regular-density glassy SiO₂ (structure created by bond switching), reaction Si-O + H2O → Si-OH + H-O of one molecule with one Si-O bond, scission of a representative 1.6 Å bond, with 4 O around the attacked silicon and 2 Si subtending 156° at the leaving oxygen; r2SCAN+rVV10 (remark: barely checked against measurements; the glass is a bond-switching model; probably about 0.2 eV too low, to judge by coupled cluster on molecules); transition-state energy (relative to the free gas and the empty glass) 1.53 eV; activation barrier (from the molecule's lowest state beside the bond) 2.08 eV
Ru (0001), bare, reaction [C11H19O2]* + Hf(NMe2)4 → NMe2* + [C11H19O2]Hf(NMe2)3* (Hf(NMe2)4 = tetrakis(dimethylamido)hafnium) at a full inhibitor layer of 2,2,6,6-tetramethyl-3,5-heptanedione (enol) (bound by Hthd → C11H19O2* + ½ H2; 1.9 per nm²), slab cell with a surface area of 1.57 nm²; optB88-vdW//r2SCAN+rVV10 (remark: not checked against measurements; from a constrained structure, not a true saddle); transition-state energy (relative to the separated reactants) 2.73 eV; activation barrier (from the adsorbed state) 3.60 eV